Computed values

1. amorphous In-Ga-O with In:Ga = 1:1, In atom (bonded to 5 O; 3.87 Å from the defect) at interstitial H (charge +1; as a hydroxyl; nearest metals Ga at 2.4 Å, In at 2.7 Å, Ga at 3.0 Å, Ga at 3.0 Å and In at 3.1 Å): HSE06 on r2SCAN geometries (remark: such values missed their lab check, which had only other elements; a learned potential made the glass) C_Q (e²qQ/h) of ¹¹⁵In -184 MHz
2. amorphous In-Ga-Zn-O (In:Ga:Zn = 5:1:3), In atom (bonded to 6 O; 3.81 Å from the defect) at an O vacancy holding one H (charge -1; as H on metal; the missing O was bonded to 3 In and 1 Zn; nearest metals In at 1.7 Å, Zn at 2.1 Å, In at 2.5 Å, In at 2.6 Å and In at 3.4 Å): HSE06 on r2SCAN geometries (remark: such values missed their lab check, which had only other elements; a learned potential made the glass; it may ionize in a larger cell; metals trap two of the electrons, and in HSE06 such forms are almost never as stable as charge +1) C_Q (e²qQ/h) of ¹¹⁵In -111 MHz
3. amorphous In-Ga-Zn-O (In:Ga:Zn = 1:1:4), In atom (bonded to 5 O; 3.83 Å from the defect) at an O vacancy (charge 0; the missing O was bonded to 1 In, 1 Ga and 1 Zn; nearest metals Ga at 1.4 Å, In at 1.8 Å, Zn at 2.5 Å, In at 3.5 Å and In at 3.5 Å): HSE06 on r2SCAN geometries (remark: such values missed their lab check, which had only other elements; a learned potential made the glass) C_Q (e²qQ/h) of ¹¹⁵In -139 MHz
4. amorphous In-Ga-Zn-O (In:Ga:Zn = 2:1:2), In atom (bonded to 6 O; 3.83 Å from the defect) at an O vacancy holding two H (charge +2; as one H on metal and a hydroxyl; the missing O was bonded to 2 In, 1 Ga and 1 Zn; nearest metals Zn at 1.9 Å, In at 2.2 Å, Ga at 2.4 Å, In at 2.6 Å and Zn at 3.2 Å): r²SCAN (remark: such values missed their lab check, which had only other elements; a learned potential made the glass) C_Q (e²qQ/h) of ¹¹⁵In 201 MHz, asymmetry parameter η of the electric field gradient tensor 0.69
5. amorphous In-Ga-Zn oxide (In:Ga:Zn = 3:1:2), In atom (bonded to 6 O at 2.13 to 2.56 Å), defect-free, quenched sample 3: r²SCAN (remark: such values missed their lab check, which had only other elements; a learned potential made the glass) C_Q (e²qQ/h) of ¹¹⁵In 185 MHz, asymmetry parameter η of the electric field gradient tensor 0.29
6. a-InGaZnO4 (cooling rate 3 K/ps), In atom (bonded to 4 O at 2.06 to 2.13 Å), defect-free, melt-quenched sample 1: r2SCAN with semicore states (remark: such values missed their lab check, which had only other elements; a learned potential made the glass; the sign means little, as η is near 1) C_Q (e²qQ/h) of ¹¹⁵In -214 MHz
7. amorphous In-Ga-Zn-O (In:Ga:Zn = 5:1:6), In atom (bonded to 5 O; 2.79 Å from the defect) at an O vacancy holding two H (charge +2; as one H on metal and a hydroxyl; the missing O was bonded to 1 In, 1 Ga and 1 Zn; nearest metals Zn at 1.7 Å, Ga at 2.0 Å, In at 2.8 Å, Zn at 3.3 Å and Zn at 3.3 Å): r²SCAN (remark: such values missed their lab check, which had only other elements; a learned potential made the glass) C_Q (e²qQ/h) of ¹¹⁵In 241 MHz, asymmetry parameter η of the electric field gradient tensor 0.63
8. amorphous In-Ga-O with In:Ga = 2:1, In atom (bonded to 5 O at 2.06 to 2.20 Å), defect-free, melt-quenched sample 2: r²SCAN (remark: such values missed their lab check, which had only other elements; a learned potential made the glass) C_Q (e²qQ/h) of ¹¹⁵In 177 MHz, asymmetry parameter η of the electric field gradient tensor 0.56